| Crystal | Symmetry | System | Method | Calculated electronic band gap [eV] |
|---|---|---|---|---|
| FeB-type HfSi | Pnma | (001) surface, 10.4 Å film | r2SCAN+rVV10 | 0.0 |
| GaInTe₅ | Cmc2₁ | - | HSE06+D3 | 1.3 |
| Ag6Cu | R-3 | - | HSE12 | 0.0 |
| In₂Sr₃As₄ | C2/m | - | HSE06 | 0.9 |